Task: estimate the harmonic transition-state theory on r2SCAN+rVV10//rev-vdW-DF2 result for the reaction MoO$_{2}$I$_{2}$* + Si* → MoO$_{2}$I* + SiI* on Mo(321) precovered with 5.4 Si per nm² (in-plane cell area 1.11 nm²) (remark: the same calculation in rev-vdW-DF2 missed its lab check on clean surfaces' barriers; it may split as it lands; may be too fast, as any rise to the separated fragments isn't counted).
Answer: log10 of the forward rate constant in s⁻¹ at 200 °C, per site at unit coverages 4.2, log10 of the forward rate constant in s⁻¹ at 300 °C, per site at unit coverages 5.7 and log10 of the forward rate constant in s⁻¹ at 400 °C, per site at unit coverages 6.7

Q: What does r2SCAN+rVV10 give for the reaction H(g) → H(surface) on bare rutile SnO$_{2}$(110) after adsorption of 14.0 H per nm² (surface area of 1.29 nm² per cell) (remark: not checked against measurements; a rebuilt layer, which a real surface needn't reach; electrons probably enter the slab's conduction band, so it's sensitive to the cell and method; sensitive to the slab's thickness)?
A: The mean reaction energy between zero coverage and this coverage is -2.71 eV.